- trigonal Mg1 Se3 Zn2 (space group P3m1): GLLB-SC average electron effective mass 0.15 mₑ
- cubic Au1 Cs3 O1 (space group Pm-3m): TASK average electron effective mass 0.48 mₑ
- monoclinic Bi1 Cl2 Sb1 Te2 (space group Pm): optB88-vdW average electron effective mass 0.18 mₑ
- tetragonal Ag1 Mg1 Na1 S4 Sn1 (space group I-4): r2SCAN meta-GGA average electron effective mass 0.29 mₑ
- Cs2K2OBr2 (space group I4/mmm): GGA-PBEsol average electron effective mass 0.36 mₑ
- monoclinic ordered Pb2SnSTe1.5Se0.5 (space group C2): HSE12 (remark: doubtful) average electron effective mass 0.16 mₑ
- tetragonal ordered BeS0.8Te0.2 (space group I-4m2): GGA-PBEsol average electron effective mass 0.39 mₑ
- Rb2KInIBr3 (space group Pm): mTASK average electron effective mass 1.03 mₑ